{"compound": "In4S2Te3Se", "space_group": "P1", "method": "r2SCAN", "computed E_g [eV]": 1.41}
{"compound": "CoSb2-type IrN2", "system": "(010) biaxial strain, ε = +1.2%", "method": "r2SCAN+D3(BJ)-ATM", "average volume per atom [Å³/atom]": 9.3}
{"compound": "orthorhombic ordered HgS0.25Te0.75", "space_group": "Amm2, orthorhombic", "method": "PBEsol", "G_H [GPa]": 13.15, "aggregate Young's modulus Y (VRH) [GPa]": 35.92, "ν_H": 0.365, "longitudinal wave velocity of the polycrystalline aggregate [km s⁻¹]": 2.807, "transverse elastic wave velocity in the polycrystal [km s⁻¹]": 1.293, "elastic-constant Debye temperature T_D [K]": 136.4}
{"compound": "trigonal Li2GeSTe2", "space_group": "P3m1, trigonal", "method": "HSE06", "computed E_g [eV]": 0.00}
{"compound": "MgHf3N", "space_group": "Pm-3m", "method": "PBEsol", "remark": "without LO-TO splitting", "ω_max(Γ) [cm^-1]": 550}
{"compound": "tetragonal YScIn2N4", "space_group": "I4/mmm, tetragonal", "system": "at 4 GPa", "method": "PET-OMat-S+D3(BJ) (machine-learned potential)", "remark": "without LO-TO splitting", "ω_max(Γ) [cm^-1]": 517}
{"compound": "trigonal BaSi2", "system": "[11-20] axis strained uniaxially by -2.4%", "method": "PBEsol", "N(E) within ~0.2 eV of E_F [states/eV per atom]": 0.353, "avg. Fermi velocity v_F [10⁵ m/s]": 5.905, "directionally averaged bare plasma frequency [eV]": 4.016, "bulk resistivity × MFP, directional mean [10⁻¹⁶ Ω m²]": 21.05, "total energy per atom referenced to zero strain [meV atom⁻¹]": 4.428, "applied uniaxial stress (σ > 0 for tension) [GPa]": -2.390}
{"compound": "InAl6N7", "space_group": "R3m", "method": "PBEsol", "effective mass of electrons [m_e]": 0.37}
{"compound": "tetragonal Fe4HfSi3", "space_group": "P4/mmm, tetragonal", "method": "SevenNet-0 (machine-learned potential)", "remark": "without LO-TO splitting", "ω_max(Γ) [cm^-1]": 378}
{"compound": "rhombohedral In3Al2AsSb4", "space_group": "R3m, rhombohedral", "method": "PBEsol", "remark": "without LO-TO splitting", "ω_max(Γ) [cm^-1]": 344}
{"compound": "W3Mo3Al2", "space_group": "P-4m2", "method": "r2SCAN", "N(E) within ~0.2 eV of E_F [states/eV per atom]": 0.815}
{"compound": "Ti3Mo2Ni", "space_group": "P4/mmm", "method": "PET-OMat-S (machine-learned potential)", "G_H [GPa]": 21.36, "aggregate Young's modulus Y (VRH) [GPa]": 61.33, "C11 [GPa]": 214.0, "C12 [GPa]": 149.1, "C13 [GPa]": 116.7, "C33 [GPa]": 234.6}
{"compound": "Ti2SiSb3", "space_group": "P-4m2", "method": "PBEsol", "electrical resistivity at 300 K [μΩ·cm]": 34.4}
{"compound": "cubic FeCu4In", "space_group": "F-43m, cubic", "method": "PBEsol", "remark": "not the ground state", "K_0 [GPa]": 139}
{"compound": "tetragonal NbVAu2", "space_group": "P4/mmm, tetragonal", "system": "(110) biaxial strain, ε = -1.5%", "method": "HSE06", "remark": "without LO-TO splitting", "ω_max(Γ) [cm^-1]": 212}
{"compound": "Li3TaO4", "space_group": "C2/m", "method": "r2SCAN", "remark": "doubtful: two programs disagree under PBEsol", "static dielectric constant ε_0": 35.3}